| Crystal | Space group | Case | Method | Result |
|---|---|---|---|---|
| B6CoFe2Ni3 | Amm2, #38 | - | r²SCAN | DOS within ~0.4 eV of EF 0.311 states/eV per atom; spin polarization ratio near the Fermi energy -3.03 %; maximum site-projected spin moment 1.653 μB |
| Sn5Cu3O8 | P4mm | -1.5% biaxial strain in the (001) plane | rev-vdW-DF2 | DOS within ~0.4 eV of EF 0.252 states/eV per atom; total energy per atom referenced to zero strain 5.030 meV/atom; average in-plane stress (tensile positive) -3.113 GPa |
| ordered W0.125Mo0.875N | Cm, #8 | biaxially strained by -1.5% in the (010) plane | r²SCAN | DOS within ~0.4 eV of EF 0.344 states/eV per atom; total energy per atom referenced to zero strain 9.843 meV/atom; average in-plane stress (tensile positive) -9.324 GPa |
| W2Hf2S7Se | Pm | - | GGA-PBE | DOS within ~0.4 eV of EF 0.517 states/eV per atom |
| Al10Co3PtRh | Pm, #6 | - | GGA-PBE | DOS within ~0.4 eV of EF 0.429 states/eV per atom |
| AuCuSn2 | R-3, #148 | - | SCAN | DOS within ~0.4 eV of EF 0.300 states/eV per atom |
| CuGaNi4Se8 | F-43m, #216 | biaxially strained by +1.5% in the (110) plane | r²SCAN | DOS within ~0.4 eV of EF 0.579 states/eV per atom |
| V3O4 | Fd-3m | +2.4% biaxial strain in the (001) plane | rev-vdW-DF2 | DOS within ~0.4 eV of EF 0.826 states/eV per atom; spin polarization ratio near the Fermi energy 61.16 %; maximum site-projected spin moment 2.072 μB |